Formula  Space group  Case  Theory  Remark  Result  expt.
ordered Mg₀.₂Cd₀.₄Zn₀.₄O  Imm2, #44  -  DFT-HSE06  -  theoretical minimum direct band gap 1.805 eV  -
chalcopyrite AgAlS₂  -  (110)-plane biaxial strain: +2.4%, cell clamped out of plane  MGGAC  -  theoretical minimum direct band gap 2.854 eV  unstrained AgAlS2 (chalcopyrite, I-42d): band gap 3.13 eV
AgCuCdSiSe4  I-4  +3.6% uniaxial strain along [110]  DFT-HSE06  -  theoretical minimum direct band gap 1.227 eV; strain energy per atom 5.744 meV per atom; σ (uniaxial, tension positive) 2.110 GPa  -
sphalerite-type CdTe  -  -0.5% [111] uniaxial strain  GLLB-SC  -  theoretical minimum direct band gap 1.312 eV  unstrained CdTe (F-43m): band gap 1.5 eV (bulk)
MgO  Fm3̄m, #225  shear strain of +4.5% between the [001] and [110] directions  DFT-PBEsol  -  theoretical minimum direct band gap 4.432 eV  unstrained MgO (rock-salt, Fm-3m): band gap 7.8 eV (approximate)
Mg₃CdZn₂Se₆  P3m1, #156  -  DFT-r2SCAN  -  theoretical minimum direct band gap 1.751 eV  -
Na₂MgPbSe₄  I4̄, #82  under an applied pressure of 1 GPa  DFT-PBEsol  doubtful: it relaxed to a cell whose proportions differ from the given one's by over 8%  theoretical minimum direct band gap 0.987 eV  -
Ca3In2O6  I4/mmm  at 6 GPa  DFT-r2SCAN  -  theoretical minimum direct band gap 2.657 eV  -
monoclinic CaGe₂O₅  -  (001)-plane biaxial strain: +2%, cell clamped out of plane  DFT-PBEsol  -  theoretical minimum direct band gap 2.413 eV  -
BaMgAsBr  P4/nmm, #129  -  DFT (LDA)  -  theoretical minimum direct band gap 1.255 eV  -
Ba₃BN₃  P4/mmm, #123  -  DFT-HSE06  -  theoretical minimum direct band gap 1.431 eV  -
CO₂  Pna2₁, #33  -  DFT-HSE06  -  theoretical minimum direct band gap 10.38 eV  -
NaPbSb  P6₃mc, #186  -  DFT-HSE06  doubtful: the gap is so narrow that the bands may be crossed or inverted  theoretical minimum direct band gap 1.022 eV  -
AlSI  C2/m, #12  -  rev-vdW-DF2  -  theoretical minimum direct band gap 1.674 eV  -
FrAu2CuSe2  C2/m  -2% uniaxial strain along [010]  r2SCAN+D3(BJ)-ATM+SOC  -  theoretical minimum direct band gap 1.614 eV  -
Cs2Na2HfTe4  C222  -  evGW0@r2SCAN  -  theoretical minimum direct band gap 3.962 eV  -
Ba2HfZrO6  P4/mmm  -2.4% biaxial strain in the (001) plane  HLE17  -  theoretical minimum direct band gap 3.827 eV  -
HgTlAlSeTe₃  P1, #1  -  r2SCAN+D3(BJ)-ATM  -  theoretical minimum direct band gap 0.725 eV  -
ordered MgBe₂S₁.₅Se₁.₅  P3m1, #156  -  DFT-HSE06  -  theoretical minimum direct band gap 4.458 eV; hole effective mass (harmonic mean over directions) 0.535 mₑ; shear modulus (VRH average) 35.26 GPa; polycrystalline Young's modulus (Hill) 91.05 GPa; elastic modulus C11 124.3 GPa; elastic modulus C12 45.85 GPa  -
Cu₂CdSnS₂Se₂  C2, #5  (001)-plane biaxial strain: +1.5%, cell clamped out of plane  DFT-HSE06  -  theoretical minimum direct band gap 0.876 eV; strain energy per atom 4.315 meV per atom; mean biaxial stress (tension positive) 1.933 GPa  -
Sn₂PtS₃Se₃  Cm, #8  -  optB88-vdW  -  theoretical minimum direct band gap 1.153 eV  -
chalcopyrite CdGeAs₂  -  +3% [110] uniaxial strain  B1WC  doubtful  theoretical minimum direct band gap 0.465 eV  unstrained CdGeAs2 (chalcopyrite, I-42d): band gap 0.53 eV (298 K)
YGa₄ScN₆  P3m1, #156  keeping the YGa₄AlN₆ lattice  DD-PBE0  -  theoretical minimum direct band gap 3.483 eV  -
Y₂Si₂Se₇  C2/m, #12  -  DFT-HSE06  -  theoretical minimum direct band gap 1.885 eV  -